Simulation summary

Crystal & Symmetry & Method & Remark & Enthalpy of mixing ΔH_mix from the R3m end members Ag₃TeS₃F and Ag₃TeSe₃F [meV atom⁻¹] \\
\hline
Ag₃TeSeS₂F & No. 8 & LDA & doubtful: it includes the strain energy of another functional's geometry & -12.56 \\